Simulation summary

Crystal	Symmetry	System	Functional	Remark	Result
ordered Hf0.5Zr0.25Ti0.25Se2	P2	-	r2SCAN+D3(BJ)	-	lattice constant a 6.144 Å; lattice constant b 7.423 Å; lattice constant c 6.422 Å; density 6.394 g/cm³; mean distance to the nearest neighbour 2.613 Å; β of the conventional cell 90.08 °
InGaAlSb3	Cm	[001] axis strained uniaxially by +1.5%	r2SCAN meta-GGA	-	volume 31.2 Å³ per atom
ordered CdGe0.5Si0.5As2	P1	cell parameters taken from Hg2GeSiAs4	HSE06 hybrid DFT	-	calculated band gap 0.00 eV
C18H14N2S4	P21/c	+1% biaxial strain in the (100) plane, other dimensions held	r2SCAN+D3(BJ)	doubtful	hole mass (harmonic mean over directions) 5.388 m_e
Mg2GeTe4	I-42m	cell parameters taken from Mg2SiTe4	r2SCAN meta-GGA	-	bulk modulus 26 GPa
ordered Cd0.2Hg0.8Se0.2Te0.8	Imm2	under biaxial strain of -1% in the (001) plane	HSE06 hybrid DFT	-	energy relative to the unstrained cell 0.928 meV/atom; mean in-plane stress, positive in tension -0.442 GPa
LaNa2BiS4	P-1	-1% uniaxial strain along [001]	GGA-PBEsol	-	hole mass (harmonic mean over directions) 0.926 m_e; energy relative to the unstrained cell 0.522 meV/atom; uniaxial stress, positive in tension -0.619 GPa
VMoNi8	P4/m	uniaxial ε_[100] = +1.6%, ε⊥ = 0	HSE06 hybrid DFT	-	calculated band gap 0.00 eV